First-principles data

Q: What does LAK on r2SCAN geometries give for an O atom (bonded to 1 In, 1 Ga and 1 Zn; 3.01 Å from the defect) at an O vacancy holding two H (charge 0; as two H on metals; the missing O was bonded to 2 In and 1 Ga; nearest metals Ga at 1.8 Å, In at 2.3 Å, In at 2.4 Å, Ga at 3.2 Å and Ga at 3.4 Å) in low-density amorphous InGaZnO4 (5.24 g/cm³) (remark: such values missed their lab check; a learned potential made the glass)?
A: The C_Q (e²qQ/h) of ¹⁷O is 5.15 MHz.